| formula | method | longest Rh-P bond length within the adsorbate [Å] | longest F-P bond length within the adsorbate [Å] | Rh-H bond length within the adsorbate [Å] |
|---|---|---|---|---|
| RhH(PF3)4 on Al/Rh-terminated RhAl(110) | rev-vdW-DF2 | 2.25 | 1.58 | 1.64 |